We ran PBEsol+D3(BJ) on Mg$_{2}$Hg$_{3}$Se$_{3}$Te$_{2}$ (R3m, no. 160) (-3% isotropic strain within the (0001) plane) and found that its strain energy E$_{s}$ is 12.60 meV atom⁻¹ and its mean biaxial stress (tension positive) is -2.297 GPa.
When the zirconium tantalum molybdenum germanide ZrTaMo$_{2}$Ge$_{2}$ (P4mm, no. 99) is calculated with LAK, the density of states within about 0.2 eV of the Fermi energy is 0.644 states/eV per atom.
We ran GFN1-xTB (tight binding) on B$_{3}$N$_{2}$P (I$\bar{4}$m2, no. 119) and found that its Θ$_{D}$ (elastic) is 1395 K.
We ran hybrid DFT (HSE06) on the silver copper oxide AgCuO$_{2}$ (Pmmm, no. 47) and found that its calculated band gap is 0.0 eV.
When cubic TiC is calculated with DFT (PBEsol) (remark: without LO-TO splitting), the highest-frequency Γ mode without LO–TO splitting is 541 cm⁻¹.
We ran r2SCAN-L on Y$_{2}$SiMoO$_{8}$ (I$\bar{4}$, no. 82) and found that its cell volume per atom is 12 Å³ per atom.
We ran hybrid DFT (HSE06) on the Pt-Ag compound PtAg$_{3}$ (Pm$\bar{3}$m, no. 221) (+3% axial strain in the [111] direction) (remark: doubtful) and found that its mean Fermi velocity ⟨v$_{F}$⟩ is 11.12 10⁵ m/s.
We ran DFT (PBEsol) on the Sc-Ag-Pd-In compound ScAgPdIn (F$\bar{4}$3m, no. 216) and found that its density of states within about 0.2 eV of the Fermi energy is 0.543 states/eV per atom, its mean Fermi velocity ⟨v$_{F}$⟩ is 5.211 10⁵ m/s, its isotropic shear modulus μ (Hill approximation) is 34.76 GPa, its Young's modulus E in the Hill approximation is 94.94 GPa and its Hill-averaged Poisson ratio is 0.366.
We ran DFT (LDA) on the aluminum bismuth oxide AlBiO$_{3}$ (C2/m, no. 12) (-1% isotropic strain within the (001) plane) and found that its cell volume per atom is 12 Å³ per atom.
We ran DFT (PBEsol) on the cadmium magnesium zinc sulfide CdMgZnS$_{3}$ (Cc, no. 9) and found that its conduction-band effective mass is 0.19 m_e.
We ran PBEsol+DMFT on the Cu-Ni-Co compound CuNiCo$_{4}$ (F$\bar{4}$3m, no. 216) and found that its maximum dynamically screened moment of a d shell in the paramagnetic state is 0.983 μ_B, its instantaneous d-shell moment (maximum over sites) is 1.629 μ_B and its quasiparticle mass renormalisation is 2.836.
We ran DFT (PBEsol) on Pb3Ge4 (R-3m) and found that its formation energy per atom is 0.3 eV per atom.